Calculated properties

We ran CCSD(T)//ωB97X-D3(BJ) on the gas-phase dissociative ionization e⁻ + SeMe(OtBu) → SeMe + OtBu⁺ (rearranged) + 2 e⁻ (remark: not checked against measurements) and found that its thermochemical reaction threshold ΔE(0 K) is 8.31 eV. When the gas-phase dissociative electron attachment e⁻ + Cu(nacnac)(PF3) → Cu(PF3) + nacnac⁻ (nacnac: N,N'-dimethyl-2,4-pentanediiminato) is calculated with PBE0-D3(BJ)//ωB97X-D3(BJ) (remark: not checked against measurements), the thermochemical reaction threshold ΔE(0 K) is 2.74 eV. We ran B2GP-PLYP-D3(BJ)//ωB97X-D3(BJ) on the gas-phase dissociative ionization e⁻ + W(CO)4(NMe3) → W(CO)4⁺ + NMe3 + 2 e⁻ (remark: not checked against measurements) and found that its thermochemical reaction threshold ΔE(0 K) is 10.26 eV. When the gas-phase dissociative electron attachment e⁻ + PhPO3H2 → Ph + PO(OH)2⁻ (parent molecule: phenylphosphonic acid) is calculated with CCSD(T)//ωB97X-D3(BJ) (remark: not checked against measurements), the thermochemical reaction threshold ΔE(0 K) is 2.00 eV.